{"formula": "bixbyite In2O3", "case": "Mo_In-N_O associate, charge +1, spin 1/2, on the In site with 6 O at a mean 2.19 Å, about C1 symmetry, nucleus: In with 6 O at 2.12 to 2.24 Å, 3.95 Å from the atom with the most spin", "xc": "r2SCAN on HSE06 geometries", "e²Qq/h of ¹¹⁵In [MHz]": -118, "net unpaired spin inside the atomic Voronoi polyhedron [electrons]": 0.004}